Q: What does r2SCAN+rVV10 give for As2CdCs2Rb2 (R-3m)?
A: The valence-band separation E_v1 − E_v2 is 0.31 eV.

Task: estimate the r2SCAN+rVV10 result for C14H10Cl3NO4 (C2).
Answer: valence-band separation E_v1 − E_v2 0.06 eV

Task: estimate the r2SCAN+rVV10 result for C10H14N2O6S2 (P21/c).
Answer: valence-band separation E_v1 − E_v2 0.08 eV

Q: What does r²SCAN give for H5Li2NaRu (Immm)?
A: The valence-band separation E_v1 − E_v2 is 0.33 eV.

Q: What does r2SCAN+rVV10 give for Rb2Se6Sm2Zr (C2/m)?
A: The valence-band separation E_v1 − E_v2 is 0.00 eV.

Task: estimate the r²SCAN result for Rb3KMo2O8 (P-3m1).
Answer: valence-band separation E_v1 − E_v2 0.00 eV

Task: estimate the r²SCAN result for Cs3LiTi7O16 (P1).
Answer: valence-band separation E_v1 − E_v2 0.15 eV

Q: What does r2SCAN+rVV10 give for AsPSr2Zn (P21/m)?
A: The valence-band separation E_v1 − E_v2 is 0.59 eV.

Q: What does r2SCAN+rVV10 give for BaBr6CaCd (P-31c)?
A: The valence-band separation E_v1 − E_v2 is 0.00 eV.

Q: What does r2SCAN+rVV10 give for C20H20I3N4O2Re (P-1)?
A: The valence-band separation E_v1 − E_v2 is 0.41 eV.

Q: What does r²SCAN give for Bi2MgO6Zr (R3)?
A: The valence-band separation E_v1 − E_v2 is 0.01 eV.

Task: estimate the r2SCAN+rVV10 result for cubic trisodium antimonide (Fm-3m).
Answer: valence-band separation E_v1 − E_v2 0.00 eV